DFT (r2SCAN) gives KNaN$_{2}$Cl (C2/m, No. 12) a volume of 20 Å³/atom.
DFT (r2SCAN) gives BaYF$_{5}$ (P4/mmm, No. 123) (biaxial ε$_{∥}$ = -2.25%, (001) plane) a volume of 14 Å³/atom.